| Formula | Symmetry | Case | Functional | Remark | Result |
|---|---|---|---|---|---|
| (100)-oriented TaSiP surface | P4/nmm | 8.5 Å film | mBEEF | - | D(E) averaged from about 0.2 eV below to about 0.2 eV above EF 0.386 states/eV per atom |
| Pd3Mo2 | - | (001)-oriented film, about 10 Å thick ({100} on the underlying cubic axes) | DFT-PBEsol | - | D(E) averaged from about 0.2 eV below to about 0.2 eV above EF 0.881 states/eV per atom |
| NbZrSb | I4/mmm | - | AM05 | - | D(E) averaged from about 0.2 eV below to about 0.2 eV above EF 0.571 states/eV per atom |
| (11-20)-oriented CuMgS2 surface | P3m1 | 3.8 Å film | DFT-PBEsol | - | D(E) averaged from about 0.2 eV below to about 0.2 eV above EF 0.744 states/eV per atom |
| Au2Ca2AsSb | P3m1 | - | DFT-PBEsol | - | D(E) averaged from about 0.2 eV below to about 0.2 eV above EF 0.068 states/eV per atom; GH 30.19 GPa; polycrystalline Young's modulus (Hill) 77.08 GPa; elastic stiffness coefficient c11 145.3 GPa; elastic stiffness coefficient c12 82.12 GPa; elastic stiffness coefficient c13 33.01 GPa |
| Pt5NiCu4 | P4/mmm | (110) surface, 3.8 Å film | DFT-PBEsol | - | D(E) averaged from about 0.2 eV below to about 0.2 eV above EF 1.302 states/eV per atom; spin polarisation of the electronic states near the Fermi level -22.12 %; highest spin magnetic moment among all atomic sites 0.873 Bohr magnetons |
| (10-10)-oriented Sn6Au3Ni2Pd surface | P-3m1 | 3.6 Å film | HSEsol | - | D(E) averaged from about 0.2 eV below to about 0.2 eV above EF 0.457 states/eV per atom |
| (11-20)-oriented V3ZrC4 surface | R-3m | 6.0 Å film | HSE12s | - | D(E) averaged from about 0.2 eV below to about 0.2 eV above EF 0.348 states/eV per atom |
| Fe4NbB2 | Cmmm | - | HSE12s | - | D(E) averaged from about 0.2 eV below to about 0.2 eV above EF 0.382 states/eV per atom |
| (100)-oriented CuMgBa surface | P4/nmm | 8.7 Å film | DFT (LDA) | - | D(E) averaged from about 0.2 eV below to about 0.2 eV above EF 0.723 states/eV per atom |
| Mo3Ti4 | - | (10-11)-oriented film, about 11 Å thick ({433} on the underlying cubic axes) | DFT-PBEsol | - | D(E) averaged from about 0.2 eV below to about 0.2 eV above EF 1.541 states/eV per atom |
| AuY5Te4 | I4/m | - | DFT-HSE06 | - | D(E) averaged from about 0.2 eV below to about 0.2 eV above EF 0.254 states/eV per atom |
| Hf2Ni4ZnIn | P-3m1 | (10-10) surface, 7.2 Å film | DFT-HSE06 | - | D(E) averaged from about 0.2 eV below to about 0.2 eV above EF 0.352 states/eV per atom |
| TiZr2N2 | C2/m | - | DFT (LDA) | - | D(E) averaged from about 0.2 eV below to about 0.2 eV above EF 0.442 states/eV per atom |
| Hf3Zr3AuSb2 | P-62m | (10-10) surface, 13.3 Å film | DFT-HSE06 | - | D(E) averaged from about 0.2 eV below to about 0.2 eV above EF 0.780 states/eV per atom |
| Zn2Ca3Sr | P4mm | - | DFT-PBEsol | - | D(E) averaged from about 0.2 eV below to about 0.2 eV above EF 0.779 states/eV per atom; GH 16.02 GPa; polycrystalline Young's modulus (Hill) 39.53 GPa; elastic stiffness coefficient c11 50.20 GPa; elastic stiffness coefficient c12 10.08 GPa; elastic stiffness coefficient c13 16.87 GPa |
| (010)-oriented Sc6GeS5 surface | C2/m | 11.0 Å film | DFT-PBEsol | - | D(E) averaged from about 0.2 eV below to about 0.2 eV above EF 0.535 states/eV per atom |
| GaZn2Ti3 | P4/mmm | - | DFT-PBEsol | - | D(E) averaged from about 0.2 eV below to about 0.2 eV above EF 0.956 states/eV per atom; GH 55.65 GPa; polycrystalline Young's modulus (Hill) 145.3 GPa; elastic stiffness coefficient c11 154.0 GPa; elastic stiffness coefficient c12 110.4 GPa; elastic stiffness coefficient c13 105.3 GPa |
| (10-10)-oriented Ti3N surface | R-3c | 7.3 Å film | DFT-PBEsol | - | D(E) averaged from about 0.2 eV below to about 0.2 eV above EF 0.956 states/eV per atom |
| (100)-oriented AgAu2 surface | Pnma | 8.7 Å film | vdW-DF-C09 | doubtful | D(E) averaged from about 0.2 eV below to about 0.2 eV above EF 0.293 states/eV per atom |
| MgSnP | - | (10-11) film, about 8 Å thick (on the ordered crystal's own axes), with Ge for the outermost Sn | DFT (LDA) | - | D(E) averaged from about 0.2 eV below to about 0.2 eV above EF 0.450 states/eV per atom |
| VMo | Fd-3m | (110) surface, 4.3 Å film | DFT-r2SCAN | - | D(E) averaged from about 0.2 eV below to about 0.2 eV above EF 1.464 states/eV per atom |
| MgScS2 | R-3m | (11-20) surface, 5.4 Å film | r²SCAN+rVV10 | - | D(E) averaged from about 0.2 eV below to about 0.2 eV above EF 0.559 states/eV per atom |
| Pd2PrSi2 | I4/mmm | - | GAM | not the ground state | D(E) averaged from about 0.2 eV below to about 0.2 eV above EF 2.389 states/eV per atom; spin polarisation of the electronic states near the Fermi level 71.73 %; highest spin magnetic moment among all atomic sites 2.171 Bohr magnetons |